First-principles data

DFT-r2SCAN gives C1 Ge1 Si10 (Cm, No. 8) (remark: doubtful: it includes the strain energy of another functional's geometry) a GeSi₅–CSi₅ mixing energy (C2/m endmembers as reference) of -10.91 meV per atom.